La₂ScAlO₆ [R-3], neutral O vacancy, 30-atom supercell, referenced to the pure elements
functional: PBE
E_f: 6.20 eV

Ga₃AlP₂As₂ [P3m1], neutral antisite P on the Ga sublattice (next to 4 As), 32-atom supercell, referenced to the pure elements
functional: MACE-MPA-0 (machine-learned potential)
E_f: 1.64 eV

Ge₇Si₃ [Cm], neutral Ge vacancy (site 6 of 7), 30-site supercell, μ_Si at the Si-rich limit
functional: PET-OMAD-S (machine-learned potential)
E_f: 2.39 eV

Pt₈GeSi₃ [P2/m], neutral Si vacancy (site 1 of 2), 24-atom supercell, referenced to the pure elements
functional: r²SCAN
remark: doubtful: it includes the strain energy of another functional's geometry
E_f: 2.61 eV

Ti₂GaAl [Pmmm], neutral Ti vacancy, 32-atom supercell, referenced to the pure elements
functional: PET-MAD-S 1.6 (machine-learned potential)
E_f: 1.91 eV

MnSe [C2/m], neutral N interstitial, under +2% of biaxial strain in the (11-20) plane, 36-atom cell, Se-rich
functional: r2SCAN+rVV10
remark: doubtful: it includes the strain energy of another functional's geometry
E_f: 2.40 eV

CdHgSSe [R3m], neutral Se vacancy, 28-atom supercell, referenced to the pure elements
functional: PBEsol
E_f: 1.47 eV

TiNb₂Al₉ [C2/m], neutral Nb vacancy, 36-atom supercell, referenced to the pure elements
functional: MACE-MPA-0 (machine-learned potential)
E_f: 2.52 eV

Ta5Ge3 [Fmmm], neutral Ta vacancy (4-fold site), 32-atom cell, Ta-rich
functional: WC
remark: doubtful: it includes the strain energy of another functional's geometry
E_f: 1.73 eV

GaAl₃B₂N₆ [Cm], neutral Al vacancy (site 2 of 3), 36-atom supercell, referenced to the pure elements
functional: PW91
remark: doubtful: it includes the strain energy of another functional's geometry
E_f: 7.65 eV

In₃Ga₃As₅Sb [P3m1], neutral antisite Sb on the Ga sublattice (site 1 of 3), 48-atom supercell, referenced to the pure elements
functional: LDA
remark: doubtful: it includes the strain energy of another functional's geometry
E_f: 1.55 eV

rock-salt zirconium nitride, neutral C interstitial, 54-site supercell, μ_Zr at the Zr-rich limit
functional: PBE
remark: doubtful
E_f: 4.23 eV

Ge11Si [P3m1], neutral Si-on-Ge antisite (site 8 of 11), 48-atom cell, Si-rich
functional: PET-OMat-S (machine-learned potential)
E_f: 0.09 eV

In₂GaSbAs₂ [P3m1], neutral antisite Ga on the Sb sublattice (next to 3 Ga and 1 In), 36-atom supercell, referenced to the pure elements
functional: r²SCAN
E_f: 1.34 eV

PbSiGe2 [P3m1], neutral Ge vacancy (next to 4 Ge), 32-atom cell, from the pure elements
functional: PBE
remark: doubtful: it includes the strain energy of another functional's geometry
E_f: 1.28 eV

HfTiS₂Se₂ [Pm], neutral S vacancy (next to 2 Hf and 1 Ti), 24-atom supercell, referenced to the pure elements
functional: PBE+D3(BJ)
E_f: 3.24 eV

β-diniobium nitride, neutral Nb self-interstitial, 27-site supercell, μ_N at the N-rich limit
functional: MACE-MPA-0 (machine-learned potential)
E_f: 7.70 eV

GeSi₂ [C2/m], neutral Ge vacancy (next to 3 Ge and 1 Si), 72-site supercell, μ_Ge at the Ge-rich limit
functional: PBEsol
remark: doubtful
E_f: 2.41 eV

platinum (Pt) [Fm-3m], neutral H interstitial, 27-atom supercell, referenced to the pure elements
functional: MACE-MPA-0 (machine-learned potential)
E_f: 0.48 eV

LaSi₂TaO₈ [I-4m2], neutral La vacancy, 48-atom supercell, referenced to the pure elements
functional: PBEsol
E_f: 14.25 eV

SnSi₂Ge₃ [P3m1], neutral antisite Si on the Ge sublattice (next to 4 Ge), 24-atom supercell, referenced to the pure elements
functional: PBEsol
remark: doubtful
E_f: 0.09 eV

Ge3Si [P-6m2], neutral Ge vacancy (site 2 of 3), 32-atom cell, Ge-rich
functional: PET-OMat-S (machine-learned potential)
E_f: 2.33 eV

Zn3CdCl8 [R-3m], neutral Cd-on-Zn antisite, 24-atom cell, from the pure elements
functional: r²SCAN
remark: doubtful: it includes the strain energy of another functional's geometry
E_f: 0.10 eV

Hf3ZrO8 [Pmm2], neutral Zr interstitial, 24-atom cell, from the pure elements
functional: MACE-MPA-0 (machine-learned potential)
E_f: 4.91 eV

GeSi₇ [Pm], neutral H interstitial, 32-site supercell, μ_Ge at the Ge-rich limit
functional: rev-vdW-DF2
remark: doubtful: it includes the strain energy of another functional's geometry
E_f: 1.58 eV

Ti4Pt4Ge3Si [Amm2], neutral Ge vacancy (site 2 of 2), 24-atom cell, from the pure elements
functional: r²SCAN
remark: doubtful: it includes the strain energy of another functional's geometry
E_f: 3.91 eV

HfMoCN [P3m1], neutral Mo vacancy, 36-atom supercell, referenced to the pure elements
functional: MACE-MPA-0 (machine-learned potential)
remark: doubtful: it relaxed to a cell whose proportions differ from the given one's by over 8%
E_f: 2.37 eV

TaW₃Si₈ [Pmmm], neutral Si vacancy (next to 5 Si, 2 Ta and 3 W), 24-atom supercell, referenced to the pure elements
functional: PBE
E_f: 2.67 eV

Sr2H3I [P-3m1], neutral H vacancy (12-fold site), 24-atom cell, from the pure elements
functional: PET-OMat-S (machine-learned potential)
E_f: 0.95 eV

SiGe [Imm2], neutral Li interstitial, biaxially strained by +1.2% in the (110) plane, supercell of 32 atoms, silicon-rich
functional: LDA
remark: doubtful: it includes the strain energy of another functional's geometry
E_f: 0.23 eV

Ba2ZrHfO6 [P4/mmm], neutral O vacancy (next to 1 Hf and 1 Zr), 30-atom cell, from the pure elements
functional: PBE
E_f: 6.55 eV

TaNbO5 [P21/m], neutral Nb interstitial, 28-atom cell, from the pure elements
functional: MACE-MPA-0+D3(BJ) (machine-learned potential)
E_f: 1.19 eV